hybrid DFT (HSE06) gives NaNiZr2F11 (space group C2/m) a calculated direct band gap of 6.55 eV.
hybrid DFT (HSE06) gives Rb2Be3S4 (space group Ibam) a calculated direct band gap of 4.38 eV and a calculated fundamental gap including spin–orbit effects of 4.34 eV.
DFT (r2SCAN) predicts that InVO4 (space group Pnc2) has a calculated direct band gap of 2.69 eV.
hybrid DFT (HSE06) predicts that Ga6(BO3)5F3 (space group P63/m) has a calculated direct band gap of 6.68 eV and a calculated fundamental gap including spin–orbit effects of 6.62 eV.
r2SCAN+rVV10 predicts that CsPCl6 (space group R-3m) has a calculated direct band gap of 1.87 eV.
hybrid DFT (HSE06) gives BaBi(SeO3)2Cl (space group Cmc21) a calculated direct band gap of 5.14 eV, a calculated fundamental gap including spin–orbit effects of 4.21 eV and a calculated direct gap E_g,dir with spin-orbit coupling included of 4.24 eV.
hybrid DFT (HSE06) gives RbCoBr3 (space group P63/mmc) a calculated direct band gap of 3.71 eV.
hybrid DFT (HSE06) predicts that orthorhombic TeF6 has a calculated direct band gap of 7.16 eV, a calculated fundamental gap including spin–orbit effects of 7.16 eV and a calculated direct gap E_g,dir with spin-orbit coupling included of 7.16 eV.
r2SCAN+U gives FeZr2F11 (space group Ibam) a calculated direct band gap of 3.62 eV.
hybrid DFT (HSE06) gives BaCeCl4 (space group C2/c) a calculated direct band gap of 0.97 eV.
hybrid DFT (HSE06) predicts that CsCaMnCl5 (space group C2/c) has a calculated direct band gap of 5.71 eV.
hybrid DFT (HSE06) gives RbBa2ReO6 (space group P21/c) a calculated direct band gap of 3.62 eV, a calculated fundamental gap including spin–orbit effects of 3.39 eV and a calculated direct gap E_g,dir with spin-orbit coupling included of 3.54 eV.
r2SCAN+rVV10 predicts that Cs4EuSn3Se9 (space group R3) has a calculated direct band gap of 0.19 eV and a calculated fundamental gap including spin–orbit effects of 0.06 eV.
hybrid DFT (HSE06) predicts that Li2PbNpBr8 (space group P-1) has a calculated direct band gap of 2.37 eV.
hybrid DFT (HSE06) gives Rb2Tl2SnCl6 (space group C2/m) a calculated direct band gap of 3.68 eV, a calculated fundamental gap including spin–orbit effects of 3.34 eV and a calculated direct gap E_g,dir with spin-orbit coupling included of 3.45 eV.
hybrid DFT (HSE06) gives LiMnGeO4 (space group Imma) a calculated direct band gap of 3.10 eV.
GW (G0W0@r2SCAN) predicts that AgGa(SO4)2 (space group C2/m) has a calculated direct band gap of 6.53 eV, a Z_VBM of 0.81, a QP renormalization factor Z_CBM of 0.86, a calculated fundamental gap including spin–orbit effects of 6.22 eV and a calculated direct gap E_g,dir with spin-orbit coupling included of 6.43 eV.
hybrid DFT (HSE06) gives HgIn5Br6 (space group C2/m) a calculated direct band gap of 0.66 eV and a calculated fundamental gap including spin–orbit effects of 0.57 eV.
hybrid DFT (HSE06) gives BaCeCuTe3 (space group Cmcm) a calculated direct band gap of 1.67 eV.
hybrid DFT (HSE06) predicts that C8H18Si2 (space group P21/c) has a calculated direct band gap of 6.28 eV and a calculated fundamental gap including spin–orbit effects of 6.28 eV.
hybrid DFT (HSE06) predicts that Cs4US5 (space group I4) has a calculated direct band gap of 2.31 eV, a calculated fundamental gap including spin–orbit effects of 1.83 eV and a calculated direct gap E_g,dir with spin-orbit coupling included of 1.91 eV.
hybrid DFT (HSE06) predicts that CaCuPuS3 (space group Cmcm) has a calculated direct band gap of 1.72 eV.
hybrid DFT (HSE06) predicts that Fr2P3 (space group Fmmm) has a calculated direct band gap of 1.36 eV, a calculated fundamental gap including spin–orbit effects of 1.37 eV and a calculated direct gap E_g,dir with spin-orbit coupling included of 1.37 eV.
hybrid DFT (HSE06) gives C4H2N5O6Rb (space group Pc) a calculated direct band gap of 3.99 eV and a calculated fundamental gap including spin–orbit effects of 3.98 eV.